DFT results

the gas-phase dissociation InMe(NMe2)2⁻ → In(NMe2)2⁻ + CH3 was studied in ωB97M-V//ωB97X-D3(BJ) (remark: not checked against measurements), where its E_diss at 0 K equals 1.21 eV. Within ωB97M-V//ωB97X-D3(BJ), loss of F⁺ from gas-phase CHF2CF2CH2F⁺ leaving neutral CHF2CF2CH2 (parent molecule: 1,1,2,2,3-pentafluoropropane) (remark: not checked against measurements) is found to have an E_diss at 0 K of 10.92 eV. Within ωB97M-V//ωB97X-D3(BJ), the gas-phase dissociation GaBr3(SMe2)⁻ (in loosely held pieces) → GaBr3⁻ + Me2S (remark: not checked against measurements) is found to have an E_diss at 0 K of 0.27 eV. Within ωB97M-V//ωB97X-D3(BJ), the gas-phase dissociation Ru(acac)⁻ → Ru + acac⁻ (acac: acetylacetonato) (remark: not checked against measurements; an atom's spin-orbit lowering may be too small) is found to have an E_diss at 0 K of 1.30 eV.